First-principles data

At the r2SCAN+D3(BJ) level, AsSbOS2 [P4/nmm] shows a DOS within ~0.2 eV of EF of 0.040 states/eV per atom.

At the PBEsol level, SrAu2Zn [R-3m] (on the lattice of SrRh2Zn) shows a DOS within ~0.2 eV of EF of 0.390 states/eV per atom, an average vF of 7.973 10⁵ m/s, a direction-averaged Drude plasma frequency of 6.048 eV, a basal-plane Drude plasma energy ħω_p of 6.939 eV, an ωp ∥ c of 3.664 eV and an orientation-averaged ρλ product of 13.00 10⁻¹⁶ Ω m².